Calculated properties

In the lab, VO2 (P21/c) shows a work function of 4.81 eV. At the PBEsol level, the VO2(110) surface (No. 63) (14.0 Å film) shows a work function of 4.6 eV.
According to r2SCAN+rVV10, the RhNiCuZn(110) surface (No. 216) (10.2 Å film) (remark: doubtful: the cells may be in different spin or electronic states, so their differences needn't come from the stated change) has a work function of 5.0 eV.
According to PBEsol, a (110) film of Ti3WIr2 (about 9 Å thick ({110} on the underlying cubic axes)) has a work function of 4.5 eV.
At the HSE06 level, the (100) surface of Co2N (Pnnm) (8.4 Å film) shows a work function of 4.6 eV.
At the r²SCAN level, the Sc2N(11-20) surface (No. 166) (6.4 Å film) shows a work function of 3.2 eV.
According to r²SCAN, a film with its surfaces parallel to the (110) planes of IrCoAl2 (about 10 Å thick, with Ge for the outermost Al) has a work function of 4.9 eV.
According to optB88-vdW, the (10-10) surface of Mg2RuGa (P63/mmc) (3.7 Å film) has a work function of 3.5 eV.
According to HSE06, a film with its surfaces parallel to the (10-10) planes of Sc3Pt2 (about 12 Å thick, with Ag for the outermost Pt) has a work function of 3.8 eV.
At the GAM level, the (101) surface of Nb8Ru (I4/mmm) (12.3 Å film) shows a work function of 3.5 eV.
According to LDA, the Sc5Bi(100) surface (No. 65) (8.9 Å film) has a work function of 2.7 eV.
According to HSE06, a film with its surfaces parallel to the (100) planes of BaAgSb (about 7 Å thick (on the ordered crystal's own axes), with Cu for the outermost Ag) (remark: doubtful: the cells may be in different spin or electronic states, so their differences needn't come from the stated change) has a work function of 3.4 eV.
According to r2SCAN+SOC, the (010) surface of Pd2In (Pnma) (4.2 Å film) (remark: doubtful: the cells may differ in a second way, such as a distortion that only some of them made, so their differences needn't come from the stated change) has a work function of 4.5 eV.
According to r²SCAN, a film with its surfaces parallel to the (010) planes of VHf3NbC5 (about 9 Å thick (on the ordered crystal's own axes)) has a work function of 3.7 eV.
At the HSEsol level, the CoAuSn6(11-20) surface (No. 148) (12.6 Å film) shows a work function of 4.2 eV.
At the r²SCAN level, the (001) surface of La2I5 (P21/m) (14.7 Å film) shows a work function of 4.0 eV.
At the PBEsol level, the L12 Pd3Ag(111) surface (4.5 Å film) shows a work function of 5.2 eV.
According to HSE06, the Zr2TaMoC4(11-20) surface (No. 160) (4.8 Å film) has a work function of 3.6 eV.
At the HSE06 level, the (100) surface of Zr2NiCu (P21/m) (9.9 Å film) shows a work function of 3.8 eV.
At the PBEsol level, the Ti3WRu4(11-20) surface (No. 166) (4.3 Å film) shows a work function of 4.5 eV.
According to PBEsol, a two-dimensional crystal of Hf2SiAsTe2 (No. 115) (2 layers) has a work function of 4.7 eV.
According to r²SCAN, the Fe2Ga3(0001) surface (No. 164) (9.8 Å film) has a work function of 4.7 eV.
According to r²SCAN, a (100) film of In8Al (about 10 Å thick, with Ga for the outermost In) has a work function of 4.0 eV.
According to HISS, the PtNi6Zn2(100) surface (No. 12) (15.1 Å film) (remark: doubtful) has a work function of 4.1 eV.
According to HSE03, the Ba2SrReO6(010) surface (No. 12) (6.0 Å film) has a work function of 2.0 eV.
At the LDA level, a neutral Se-on-Br antisite in a sheet of PtSe2Br2 (20-atom cell) (remark: doubtful) shows a work function of 6.0 eV.
At the HSE06 level, the Nb4NiAs(101) surface (No. 124) (7.8 Å film) shows a work function of 4.1 eV.
At the PBEsol level, the (110) surface of Co2C (Pnnm) (12.2 Å film) shows a work function of 4.4 eV.
According to LDA, the (001) surface of VP4 (C2/c) (10.8 Å film) has a work function of 5.2 eV.
At the HSEsol level, the Ta5W6Mo(001) surface (No. 71) (20.3 Å film) shows a work function of 5.0 eV.
At the r2SCAN+SOC level, the ZrPd2Zn2(101) surface (No. 127) (10.6 Å film) shows a work function of 4.0 eV.
At the HSE06 level, the ScMnGe(100) surface (No. 129) (9.5 Å film) (remark: doubtful) shows a work function of 4.0 eV.
At the HSE06 level, the CaNbRh2(110) surface (No. 123) (8.9 Å film) shows a work function of 3.6 eV.